Crystal & Case & Functional & Result \\
\hline
Rh–Au pair (neutral atoms, isolated) & lowest electronic state found, spin-unrestricted & scalar-relativistic r2SCAN & expectation value of the S² operator with the atoms 1.5 Å apart 2.04; expectation value of the S² operator with the atoms 1.6 Å apart 2.02; expectation value of the S² operator with the atoms 1.8 Å apart 2.02; expectation value of the S² operator with the atoms 2 Å apart 2.01; expectation value of the S² operator with the atoms 2.2 Å apart 2.01; expectation value of the S² operator with the atoms 2.4 Å apart 2.01 \\
Si–K pair (neutral atoms, isolated) & lowest electronic state found, spin-unrestricted & scalar-relativistic r2SCAN & expectation value of the S² operator with the atoms 0.45 Å apart 0.75; expectation value of the S² operator with the atoms 0.5 Å apart 0.75; expectation value of the S² operator with the atoms 0.6 Å apart 0.75; expectation value of the S² operator with the atoms 0.7 Å apart 0.75; expectation value of the S² operator with the atoms 0.8 Å apart 3.77; expectation value of the S² operator with the atoms 0.9 Å apart 3.78 \\
an isolated pair of neutral Nb and Cs atoms & lowest electronic state found, spin-unrestricted & scalar-relativistic r2SCAN & expectation value of the S² operator with the atoms 0.8 Å apart 2.01; expectation value of the S² operator with the atoms 0.9 Å apart 2.01; expectation value of the S² operator with the atoms 1 Å apart 2.01; expectation value of the S² operator with the atoms 1.1 Å apart 2.01; expectation value of the S² operator with the atoms 1.2 Å apart 2.02; expectation value of the S² operator with the atoms 1.3 Å apart 6.01 \\
Rb–Pb pair (neutral atoms, isolated) & lowest electronic state found, spin-unrestricted & scalar-relativistic r2SCAN & expectation value of the S² operator with the atoms 2.4 Å apart 3.76; expectation value of the S² operator with the atoms 2.6 Å apart 3.76; expectation value of the S² operator with the atoms 2.8 Å apart 3.76 \\